Simulation summary

bare monoclinic ZrO2(-111), surface Zr atom (bonded to 6 O, and to O of the adsorbate; 1.3 Å below the adsorbate-free surface's top heavy atom) beside intact adsorbed AlMe2(OiPr), coverage 0.75 per nm² / r2SCAN+rVV10 / shortest bond length Zr-O: 2.04 Å / longest bond length Zr-O: 2.29 Å / bond length Zr-O (to the adsorbate): 2.18 Å